## MgZrN2 (#141), (101)-oriented surface, 8.0 Å thick
PET-OMAD-S (machine-learned potential) results
surface formation energy: 1.72 J/m²

## LiNbO3-type ZnGeO3 (R3c), Te substituting for Zn, 1 in 8
HSE06 results
cell length a: 5.077 Å
unit cell dimension c: 13.77 Å
average distance from the dopant site to its 3 nearest neighbors: 2.071 Å
change in average atomic volume: 8.232 %

## TiCu3 (P63/mmc)
PET-OMAD-S (machine-learned potential) results
stiffness matrix element C44: 60.82 GPa
polycrystalline Poisson's ratio ν (Hill average): 0.364
speed of sound (longitudinal, polycrystalline): 5.070 km/s
transverse wave speed cT in a polycrystalline solid: 2.343 km/s
Debye temperature from elastic wave velocities: 337.6 K

## Mg2Zn3STe4 (#160), (11-20)-oriented surface, 4.3 Å thick
r²SCAN results
average nearest-neighbor distance ⟨dNN⟩: 2.509 Å
slab thickness between the outermost nuclei: 2.974 Å
minimum distance between any two atoms: 2.360 Å

## Y4ScAg5 (#123), (110)-oriented surface, 9.9 Å thick
PBEsol results
electronic density of states near the Fermi level (within about 0.2 eV): 0.971 states/eV per atom

## Ta2Nb5 (I4/mmm), (110) surface, 4.6 Å film
N12 results
electronic density of states near the Fermi level (within about 0.2 eV): 1.510 states/eV per atom

## La2YRhPd2Sn3 (Amm2), (010) surface, 19.6 Å film
r²SCAN results
E_vac − EF: 2.61 eV

## Ti5Mo3Al4N4 (P3m1), Ga substituting for Al (site 3 of 4), 8.33% Ga
HSE06 results
electronic density of states near the Fermi level (within about 0.4 eV): 0.394 states/eV per atom

## Co3PtPd2, thin film exposing the (100) face, thickness ≈ 11 Å, indices referred to the ordered cell, Ir substituted for the outermost Pd
HSE06 results
E_vac − EF: 4.86 eV

## CdHg3Se3Te (#160)
LDA results
remark: doubtful: it includes the strain energy of another functional's geometry
ΔHf: -0.22 eV per atom

## Ga7As3Sb4 (#8), neutral Sb-on-Ga antisite (site 4 of 7), 42-site supercell, all Δμ = 0 relative to the elemental phases
optPBE-vdW results
remark: doubtful: it includes the strain energy of another functional's geometry
defect formation energy: 1.89 eV

## Pt10ZnHgAl4 (Immm)
PET-OMAD-S (machine-learned potential) results
ΔHf: -0.69 eV per atom

## Hf2Zr3C2N3 (#160), B on the C site (next to 3 Hf and 3 Zr), sublattice concentration 1/8
HSE06 results
electronic density of states near the Fermi level (within about 0.4 eV): 0.181 states/eV per atom

## LaCu2GaSn (#129), (100)-oriented surface, 10.9 Å thick
HSE06 results
calculated Eg: 0.00 eV

## RhNiCu2 (#119)
HSE06 results
net spin moment: 0.29 μB/atom

## FeCoPd2As2 (P-4m2)
PBEsol results
transverse wave speed cT in a polycrystalline solid: 2.126 km/s
Debye temperature from elastic wave velocities: 300.6 K

## LaIrIn2 (#63), (001)-oriented surface, 4.1 Å thick
r²SCAN-L results
remark: doubtful: it includes the strain energy of another functional's geometry
surface formation energy: 1.06 J/m²

## Ti2PdS6 (P-1)
rVV10 results
ΔHf: -0.98 eV per atom

## CdI2-type silicon(IV) sulfide
DD-RSH-CAM results
calculated widest DOS gap near the Fermi level EF: 2.424 eV
calculated HOMO-LUMO energy gap ΔEHL: 2.424 eV

## La2Pd2Pb (#127), Au on the Pd site, sublattice concentration 1/12
PBEsol results
substitution energy: 0.03 eV

## Ga4AlN5 (#44), B on the Ga site (site 2 of 2), B doping level: 5%
HSE06 results
cell length a: 3.136 Å
unit-cell edge length b: 15.68 Å
unit cell dimension c: 4.435 Å
average distance from the dopant site to its 4 nearest neighbors: 1.651 Å
change in average atomic volume: -2.410 %

## TiCo2Al (#123), Zr on the Ti site, sublattice concentration 1/8
PBEsol results
substitution energy: 0.62 eV

## MnNi5 (P-62m)
r²SCAN results
cell length a: 4.343 Å
unit cell dimension c: 4.038 Å
calculated density: 8.771 g/cm^3
average nearest-neighbor distance ⟨dNN⟩: 2.470 Å
minimum distance between any two atoms: 2.459 Å

## Ti5Ta5Si6 (Amm2), neutral Ta vacancy (next to 5 Si, 6 Ta and 4 Ti), 32-atom cell
r²SCAN+SOC results
electronic density of states near the Fermi level (within about 0.4 eV): 0.624 states/eV per atom

## W2Pt4Ni3 (#12), (100)-oriented surface, 8.1 Å thick
WC results
remark: doubtful: it includes the strain energy of another functional's geometry
surface formation energy: 3.42 J/m²

## Sn5SSe4 (#139), (100)-oriented surface, 8.4 Å thick
PBEsol results
calculated minimum vertical band gap: 0.724 eV

## Ag6Zn6Sn (C2/m), neutral Zn vacancy (site 2 of 3), 26-atom cell
PBEsol results
electronic density of states near the Fermi level (within about 0.4 eV): 0.299 states/eV per atom

## manganese aluminum (MnAl) (#221), (110)-oriented surface, 14.4 Å thick
HSE12s results
remark: doubtful: it includes the strain energy of another functional's geometry
surface formation energy: 0.77 J/m²

## AgCu3 (#123), (110)-oriented surface, 9.5 Å thick
r²SCAN results
average nearest-neighbor distance ⟨dNN⟩: 2.497 Å
slab thickness between the outermost nuclei: 7.977 Å
minimum distance between any two atoms: 2.410 Å

## TiNi3Zn2 (#164), (10-10)-oriented surface, 10.6 Å thick
HISS results
E_vac − EF: 3.90 eV

## Zn4Al3 (#176), neutral Al-on-Zn antisite (next to 3 Al and 9 Zn), 28-atom supercell
LDA results
electronic density of states near the Fermi level (within about 0.4 eV): 0.356 states/eV per atom

## Mg2ScAu4Al (R-3m), neutral Au-on-Al antisite, 32-atom cell
r²SCAN results
electronic density of states near the Fermi level (within about 0.4 eV): 0.383 states/eV per atom